Computed values

With RPBE, we obtain for a Cr_V center in VZn₃ in Pm-3m, cubic (substitution level 1/8) (remark: doubtful) a mean density of states in a window of roughly ±0.4 eV centred on E_F of 0.487 states/eV per atom, an electron spin polarization in an energy window around E_F of 3.96 %, a total spin moment per cell of 0.322 μ_B and a maximum site-projected spin moment of 2.220 μ_B.
Calculations on Zr₄C₃N in Pm-3m, cubic with r2SCAN (remark: doubtful) yield a mean density of states in a window of roughly ±0.4 eV centred on E_F of 0.187 states/eV per atom.